TiSiC2 in P3m1, +2% biaxial strain in the (0001) plane, other dimensions held by r²SCAN -> calculated band gap 1.43 eV
Sn₂GeSi₅ in Pm by GFN1-xTB (tight binding) (remark: without LO-TO splitting) -> highest zone-center phonon frequency 450 cm⁻¹
SnGeS2Se2, sheet by r²SCAN -> lattice constant a 3.635 Å, lattice constant b 6.308 Å, mean distance to the nearest neighbour 2.514 Å, height between the outermost atoms 2.986 Å
In₆GaAlN₈ in Pm, -0.5% biaxial strain parallel to (001) by PBE -> longest distance from Al to its first shell of neighbours 2.042 Å, strain normal to the (001) plane 0.323 %
W₂Mo₂STe₇, two-dimensional crystal by PBE+D3(BJ) -> lattice constant a 3.399 Å, lattice constant b 6.281 Å, mean distance to the nearest neighbour 2.661 Å, height between the outermost atoms 10.71 Å, shortest distance from S to its first shell of neighbours 2.395 Å, longest distance from S to its first shell of neighbours 2.402 Å
Cd₃SeTe₂ in P3m1, +1% axial strain in the [11̄00] direction by PBE0@PBE -> calculated band gap 1.57 eV
Cu₆Al₅ in C2/c, +2% biaxial strain parallel to (001) by PBEsol -> lattice constant a 10.71 Å, lattice constant b 6.834 Å, lattice constant c 8.873 Å, density 5.394 g/cm³, mean distance to the nearest neighbour 2.452 Å, shortest distance from Cu to its first shell of neighbours 2.431 Å
rock-salt KF, at a pressure of 10 GPa by GW (G0W0 from PBE) -> calculated smallest direct gap 10.89 eV [experimental value: KF (Fm-3m) at ambient pressure: band gap 10.8 eV]